DFT results

Task: estimate the rev-vdW-DF2 result for single-layer BN stacked on polar single-layer CuInP₂Se₆ (√7×√7 on 1×1 cells, rotated by 19°, the polar layer strained to fit, as the polar layer's dipole switches from away from BN to toward it) (remark: not checked against measurements).
Answer: change in energy -0.89 meV/Å², change in the electrostatic potential step (vacuum above minus below) 0.637 V, change in the valence band offset (BN's edge minus the polar layer's) -0.281 eV and change in the mean electrostatic potential at BN's atoms relative to the polar layer's 0.326 V

Q: What does rev-vdW-DF2 give for single-layer GaTe with a GaSe-type structure stacked on polar single-layer α-In₂Se₃ (1×1 on 1×1 cells, the polar layer strained to fit, as the polar layer's dipole switches from away from GaSe-type GaTe to toward it) (remark: not checked against measurements)?
A: The change in energy is 2.24 meV/Å², the change in the electrostatic potential step (vacuum above minus below) is 1.962 V and the change in the mean electrostatic potential at GaSe-type GaTe's atoms relative to the polar layer's is 0.876 V.

Task: estimate the rev-vdW-DF2 result for monolayer InSe on a polar monolayer of α-In2Se3 (1×1 on 1×1 cells, the polar layer strained to fit, as the polar layer's dipole switches from away from InSe to toward it) (remark: not checked against measurements).
Answer: change in energy 1.08 meV/Å², change in the electrostatic potential step (vacuum above minus below) 2.176 V and change in the mean electrostatic potential at InSe's atoms relative to the polar layer's 1.032 V

Q: What does HSE06-D3(BJ) on r2SCAN+rVV10 geometries give for monolayer Bi₂Se₃ supported on a monolayer of polar α-phase In₂Se₃ (cells: 1×1 on 1×1, strained to fit: polar layer, polar-layer dipole: from away (initial) to toward Bi₂Se₃ (final)) (remark: not checked against measurements)?
A: The change in energy is 1.63 meV/Å².

Task: estimate the optB86b-vdW result for the ML WSe₂/ML In₂S₃ vdW heterostructure (In₂S₃ in the polar α-In₂Se₃ phase) (2×2 on √3×√3 cells, rotated by 30°, the polar layer strained to fit, as the polar layer's dipole switches from away from WSe2 to toward it) (remark: not checked against measurements; rough, as the gap is nearly or fully closed).
Answer: change in energy 1.23 meV/Å², change in the conduction band offset (WSe2's edge minus the polar layer's) -1.101 eV and change in the mean electrostatic potential at WSe2's atoms relative to the polar layer's 1.068 V

Q: What does HSE06-D3(BJ) on r2SCAN+rVV10 geometries give for monolayer SnSe2 on a polar monolayer of CuInP2Se6 (√3×√3 on 1×1 cells, rotated by 30°, the polar layer strained to fit, as the polar layer's dipole switches from away from SnSe2 to toward it) (remark: not checked against measurements; probably too large, from the D3 term)?
A: The change in energy is -2.47 meV/Å².

Q: What does HSE06-D3(BJ) on r2SCAN+rVV10 geometries give for the ML MoS₂/ML Ga₂S₃ vdW heterostructure (Ga₂S₃ in the polar α-In₂Se₃ phase) (2×2 on √3×√3 cells, rotated by 30°, the polar layer strained to fit, as the polar layer's dipole switches from away from MoS2 to toward it) (remark: not checked against measurements)?
A: The change in energy is 0.58 meV/Å² and the change in the electrostatic potential step (vacuum above minus below) is 3.164 V.

Task: estimate the optB86b-vdW result for single-layer HfS₂ stacked on polar single-layer CuInP₂S₆ (√3×√3 on 1×1 cells, rotated by 30°, the polar layer strained to fit, as the polar layer's dipole switches from away from HfS2 to toward it) (remark: not checked against measurements).
Answer: change in energy -1.60 meV/Å², change in the electrostatic potential step (vacuum above minus below) 0.905 V, change in the valence band offset (HfS2's edge minus the polar layer's) -0.438 eV, change in the conduction band offset (HfS2's edge minus the polar layer's) -0.505 eV and change in the mean electrostatic potential at HfS2's atoms relative to the polar layer's 0.488 V

Task: estimate the r2SCAN+rVV10 result for the ML BN/ML Al₂Se₃ vdW heterostructure (Al₂Se₃ in the polar α-In₂Se₃ phase) (√7×√7 on √3×√3 cells, rotated by 11°, the polar layer strained to fit, as the polar layer's dipole switches from away from BN to toward it) (remark: not checked against measurements).
Answer: change in energy 0.35 meV/Å², change in the electrostatic potential step (vacuum above minus below) 3.752 V and change in the mean electrostatic potential at BN's atoms relative to the polar layer's 1.863 V

Task: estimate the rev-vdW-DF2 result for single-layer WS₂ stacked on polar single-layer CuInP₂Se₆ (cells: 2×2 on 1×1, strained to fit: polar layer, polar-layer dipole: from away (initial) to toward WS₂ (final)) (remark: not checked against measurements).
Answer: change in energy -1.54 meV/Å², change in the electrostatic potential step (vacuum above minus below) 0.648 V, change in the valence band offset (WS2's edge minus the polar layer's) -0.295 eV, change in the conduction band offset (WS2's edge minus the polar layer's) -0.334 eV and change in the mean electrostatic potential at WS2's atoms relative to the polar layer's 0.314 V